First-principles data

We ran PBE on Cd6Te5Se [P31m] ((0001)-plane biaxial strain: +2.4%) and found that its harmonic average of the effective mass of holes over crystal directions is 0.139 mₑ, its strain-induced change in total energy is 7.380 meV atom⁻¹ and its half-trace of the in-plane stress tensor (compression negative) is 1.495 GPa. We ran PBEsol on cubic CsSnBr3 and found that its harmonic average of the effective mass of holes over crystal directions is 0.040 mₑ. When Pb3GeSe4 [P4/mmm] is calculated with GFN1-xTB (tight binding), the C44 is 13.49 GPa, the Poisson's ratio (Hill) is 0.296, the polycrystalline longitudinal sound velocity is 3.644 km s⁻¹, the S-wave velocity of the polycrystalline material is 1.961 km s⁻¹ and the Debye characteristic temperature from elastic data is 225.2 K. We ran PBEsol on PtCuSn2 [P-3m1] (ε_biax = +1.6% in the (0001) plane, all other strains zero) and found that its average nearest-neighbor distance is 2.675 Å, its distance from copper to the closest atom in its first coordination shell is 2.605 Å and its maximum first-shell bond length around copper is 2.753 Å. When KO3Cl [Pnma] is calculated with PBEsol, the softest optical mode frequency at q = 0 (negative if unstable) is 34.41 cm-1, the average high-frequency dielectric constant is 2.310 and the polarization-averaged long-wavelength refractive index is 1.520. Measurements on KO3Cl (monoclinic, P21/m) find a refractive index of 1.409 (at 589 nm, lower of two listed indices). We ran PBE on Ba2CuO2Te [P4/mmm] (+1% [001] uniaxial strain, lateral dimensions fixed) and found that its N(E) within ~0.2 eV of E_F is 0.403 states/eV per atom, its strain-induced change in total energy is 0.457 meV atom⁻¹ and its uniaxial stress (+ tensile, − compressive) is 0.742 GPa. When ordered AgCl0.5I0.5 [P3m1] is calculated with PBE0, the calculated E_g is 2.43 eV. We ran PBE+U on Eu2Ni5Cu5 [Pmmm] and found that its net magnetization is 1.14 Bohr magnetons per atom.